Computed values

Q: What does a search for hops corrected in HSE06 (with a learned potential, which alone relaxed some or all structures) give for Ba4Co3IO12 (#204) (ion: O, by: vacancy, directions: 3) (remark: here with no correction for the supercell's size)?
A: The O vacancy migration barrier for 3D diffusion (HSE06) is 0.21 eV.

Task: estimate the a search for hops corrected in HSE06 (with a learned potential, which alone relaxed some or all structures) result for NbO3Tl (#160) (ion: O, by: vacancy, directions: 3) (remark: here with no correction for the supercell's size).
Answer: O vacancy migration barrier for 3D diffusion (HSE06) 0.11 eV